formula  space group  system  functional  remark  result
fluorite-type CoSi2  Fm-3m  W migration by the vacancy mechanism, path: the lowest for long-range travel, on Co's site, paired with a vacancy of Co  RPBE  not checked against measurements  E_mig 2.37 eV; activation volume for migration (positive when the barrier increases with pressure) 5.5 Å³; minimum ∂E_m/∂ε_biax over orientations, (001) plane, tensile strain positive -159 meV/%; biaxial strain sensitivity of the activation energy for migration, (001) plane, tension positive, signed maximum over orientations 87 meV/%; minimum strain derivative of the migration barrier over orientations, uniaxial stress along [100] (tensile strain positive) -94 meV/%; maximum strain derivative of the migration barrier over orientations, uniaxial stress along [100] (tensile strain positive) 57 meV/%
HfO2 (amorphous, 6.7 surface OH per nm²)  -  Mo atom (in ClMoO2; bonded to 2 O and Cl, and to 2 O of the surface) of the adsorbed product of the step O-H* + MoO2Cl2 → O-MoO2Cl* + HCl, areal coverage of 0.84 per square nanometer  HSE06 ΔSCF on r2SCAN+rVV10 geometries  its lab check passed, but had no case like this; one small patch, and a learned potential made the glass; its calibration, in a metal, may not carry over; the product may have lower forms; less sure, as electrons probably drifted into a level that the hole pulls down; functionals disagree widely; less sure for a transition metal in a compound  Mo 3d5/2 binding energy (referenced to the vacuum level of the adsorbate-free surface, calibrated to one measured line) 237.74 eV
the reaction Cu(hfac)2* → Cu(hfac)* + hfac* on Al-terminated θ-CuAl2(001) precovered with 3.8 CH3 per nm²  -  1.83 nm² cell, hfac: hexafluoroacetylacetonate  RPBE//rev-vdW-DF2  the surface itself rearranges; it may split as it lands; the saddle has no imaginary mode on a rigid slab; the search may have missed a lower arrangement of the layer  E_a from the adsorbed reactant 0.15 eV
180° wall between polar domains on the (21-30) plane of wurtzite Ga0.870Sc0.130N  -  an IDB* broken by a kink at every 2.5 cells, which steps forward by shifting these kinks along, for one random draw of 216 sites with no configurational averaging  HSE06 on r2SCAN+rVV10 geometries  not checked against measurements  γ_DW 283 mJ/m²
elementary step CH2C(C)CH* → CH2CC* + CH* on Ru(0001) at an O precoverage of 3.9 nm⁻²  -  lateral cell area: 1.02 nm²  rev-vdW-DF2  -  breaking C–C bond length in the transition state 1.90 angstrom; magnitude of the imaginary frequency at the transition state in the rigid-slab approximation 420 1/cm; q_ads(TS), net Bader charge -0.88 e; zero-point energy correction to the forward activation energy -0.08 eV
alpha-Al2O3  R-3c  Fe on Al's site, net spin 4 μB at charge -1 and 3 μB at charge -2  DFT-HSE06  -  mass-weighted displacement ΔQ between charge states -1 and -2 1.48 amu^½ Å; largest shift in atomic position between the relaxed -1 and -2 charge states 0.12 angstrom
polar orthorhombic ZrO2 (space group 29) with cation-site Sr at 3.12% and compensating O vacancies on 1.56% of the O sublattice  -  epitaxially strained to the (111) plane of the polar phase at 0% biaxial strain, in its own lowest-energy orientation, single Zr31SrO63 SQS  DFT (LDA)  not checked against measurements  total energy relative to the ferroelectric orthorhombic (Pca2_1) film 0.0 meV per formula unit
gas-phase ion-pair formation e⁻ + Mo(NtBu)2Br → Mo(NtBu)Br⁻ + NtBu⁺ (rearranged) + e⁻  -  -  r2SCAN-D4//ωB97X-D3(BJ)  not checked against measurements  thermochemical threshold E_th(0 K) 9.40 eV
gaseous Co(OMe)  -  name: methoxocobalt  CCSD(T)//ωB97X-D3(BJ)  not checked against measurements; a ground state's spin is unsure  first adiabatic ionization energy 7.58 eV; EA_vert 1.25 eV; AEA 1.30 eV
beryllia  #186  glide on (11-22) with slip vector 1/3[-1-123], slip between atomic layers separated by 0.86 Å  DFT-r2SCAN  -  Burgers vector magnitude of the slip 5.133 angstrom
the gas-phase reaction ZrCl3(NH2) → ZrCl3 + NH2  -  -  PBE0-D3(BJ)  -  reactant Zr-N distance to the leaving group 1.989 angstrom; Wiberg-Mayer bond order to the leaving group (total) 1.16; compliance-based force constant of the bond that breaks 350 N/m; Σq_Bader over the atoms of the leaving ligand, reactant state -0.51 e; electronic dissociation energy to frozen fragments 440 kJ mol⁻¹
Ag-doped Σ9 (114)[1-10] symmetric tilt grain boundary of fcc Cu  -  area per solute atom of 1.08 nm²  RPBE  only its sign in r2SCAN was checked against measurements  Rice-Wang strengthening energy per solute atom (positive = strengthening, negative = embrittling), solute in its most stable site on either fracture surface -0.25 eV
stack of amorphous HfO2 and amorphous SiO2 between TiN(001) electrodes with 1.7 more O per nm²  -  interface 2 (with the amorphous SiO2)  DFT-PBEsol  one small model of the interface; the same calculation in HSE06 failed its lab check on electron barriers  barrier for holes between the metal Fermi level and the oxide valence band edge 3.10 eV
(Li, Zr)-codoped w-GaN with Li on 2.08% and Zr on 4.17% of cation sites  -  fully relaxed Ga45Zr2LiN48 supercell, one special quasi-random structure  DFT-PBEsol  not checked against measurements  longitudinal bulk acoustic wave velocity along the c axis, open circuit 7.63 km s⁻¹
interstitial B inside the layer in free-standing monolayer 2H-MoS2  -  -  DFT-HSE06  the same atoms are lower as another defect; not checked against measurements  formation energy of the neutral defect relative to α-B 3.66 eV
gaseous GeCl2Br2⁺  -  doublet, cation of: dibromodichlorogermane  ωB97X-D3(BJ)  -  Hirshfeld charge on Ge 0.46 e; Hirshfeld partial charge on each chlorine atom 0.03 e; Hirshfeld partial charge on each bromine atom 0.24 e; integrated spin density on the Ge atom (Hirshfeld partitioning) 0.01; unpaired spin population on each chlorine from Hirshfeld analysis 0.00; unpaired spin population on each bromine from Hirshfeld analysis 0.50
gaseous Rh4F20 in the saturated vapor over solid Rh4F20  -  molecular crystal in the P21/c structure, primitive cell of 2 formula units  PBE0-D4//rev-vdW-DF2  the same calculation in rev-vdW-DF2 missed its lab check on differences between like compounds; melting and decomposition are ignored; the crystal's vibrations may need more k-points; a free molecule has an imaginary mode; a free molecule's electronic state is unsure  mol. frac. at temp. where VP is 1 Torr 1
V_In + 3 H near the a-HfO2/a-In3GaZn2O8 interface  -  z = 3.2 Å into amorphous In3GaZn2O8, with z = 0 at interface 1  DFT-r2SCAN  one site in one model; includes a wider rearrangement of the stack; a broken-symmetry spin state; not checked against measurements  binding energy of 3 H relative to free atoms (positive = bound), in charge state +2 before and after 13.20 eV
the reaction Al(C2H5)Br2* → AlBr2* + C2H5* on Al-terminated γ-TiAl(110)  -  -  RPBE//rev-vdW-DF2  this method puts whole depositions too far uphill  reaction energy at infinite separation of the adsorbed species 0.10 eV
non-crystalline In–Ga–Zn oxide with [In]:[Ga]:[Zn] = 2:1:1  -  O atom (bonded to 1 Ga and 2 Zn; to 1 In, 1 Ga and 2 Zn without the defect; 2.64 Å from the defect) at interstitial H (charge -1; as a hydroxyl; nearest metals In at 2.5 Å, Zn at 2.6 Å, Ga at 2.6 Å, In at 2.6 Å and In at 3.0 Å)  HSE06 on r2SCAN geometries  such values missed their lab check; a learned potential made the glass; it may ionize in a larger cell; metals trap two of the electrons, and in HSE06 such forms are almost never as stable as charge +1; includes a lasting rearrangement of the glass  NQCC C_Q for ¹⁷O 5.09 MHz
amorphous Ga-Zn mixed oxide with a molar Ga-to-Zn ratio of 1:1  -  O atom (bonded to 2 Ga and 1 Zn at 1.83 to 2.05 Å) (the lower in coupling of 2 such), quenched, defect-free, sample ID 1  r2SCAN with semicore states  such values missed their lab check; a learned potential made the glass  NQCC C_Q for ¹⁷O 4.93 MHz
non-crystalline HfF4  -  reaction Hf(hfac)4* → Hf vacancy + Hf(hfac)4(g) at a top Hf atom (originally bonded to 6 F), A = 1.39 nm² per surface cell  r2SCAN+rVV10  not checked against measurements; a state may be metastable; crowded by its periodic images; one site of one small amorphous model  desorption energy of the etching product 2.12 eV
Si(100)-(2×1) surface with every surface dimer terminated by one I per atom  -  etch step (*Si)2(*SiI)SiI + I2(g) → (*Si)2SiI2 + *SiI2 (I2 breaking the Si-Si dimer bond), A = 1.18 nm² per surface cell  r2SCAN+rVV10  includes the strain of a crowded layer  change in zero-point energy from the adsorbed state to the transition state -0.02 eV; ZPVE correction to the saddle-point energy relative to isolated reactants -0.02 eV; zero-point correction to the adsorption energy before reaction 0.01 eV
amorphous In-Ga mixed oxide with a molar In-to-Ga ratio of 2:1  -  In atom (bonded to 6 O; 3.95 Å from the defect) at interstitial H (charge -1; as H on metal; nearest metals In at 1.9 Å, In at 1.9 Å, In at 2.8 Å, In at 3.0 Å and In at 3.3 Å)  DFT-r2SCAN  not checked against measurements; a learned potential made the glass; usually not the lowest form at this charge; includes a lasting rearrangement of the glass; without the cell's charged background, about 0.2 eV higher per unit of positive charge; with the core hole its sign may differ  initial-state In 1s core-level binding energy shift relative to the In average in the defect-free film -0.13 eV; In 1s BE shift (initial state only, same atom, defective minus pristine) -0.02 eV